Calculated properties

[r²SCAN] zinc-blende MgSe, point defect I_{Se}, x_I = 12.5%: total spin moment ms of the cell = 0.969 Bohr magnetons, maximum site-projected spin moment = 0.028 Bohr magnetons
[PBE] ScAlO3 in R3c, point defect Pb_{Al}, x_Pb = 12.5%: total spin moment ms of the cell = 0.999 Bohr magnetons, maximum site-projected spin moment = 0.266 Bohr magnetons
[revPBE+D3(BJ)] Ga2AlN3 in I-4m2, point defect Va_{N}^{0} (next to 4 Ga), 30 atoms/cell: total spin moment ms of the cell = 0.994 Bohr magnetons, maximum site-projected spin moment = 0.171 Bohr magnetons
[PBE+D3(BJ)] GeSiC2 in P3m1, point defect Va_{C}^{0} (next to 4 Ge), 32 atoms/cell (remark: doubtful): total spin moment ms of the cell = 0.125 Bohr magnetons, maximum site-projected spin moment = 0.013 Bohr magnetons
[r²SCAN] Ga4Se3S in P3m1, point defect Si_{Ga} (site 3 of 4), x_Si = 25% (remark: doubtful): total spin moment ms of the cell = 0.109 Bohr magnetons, maximum site-projected spin moment = 0.019 Bohr magnetons
[r²SCAN] AgCoO2 in R-3m, neutral Ag vacancy, 28-atom cell: total spin moment ms of the cell = 1 Bohr magnetons, maximum site-projected spin moment = 0.119 Bohr magnetons
[PBEsol] CdZnC4N4S4 in I-4, point defect N_{S}^{0}, 28 atoms/cell: total spin moment ms of the cell = 1 Bohr magnetons, maximum site-projected spin moment = 0.355 Bohr magnetons
[HSEsol] altaite (PbTe), point defect In_{Pb}, 1-in-16 replacement: total spin moment ms of the cell = 1 Bohr magnetons, maximum site-projected spin moment = 0.209 Bohr magnetons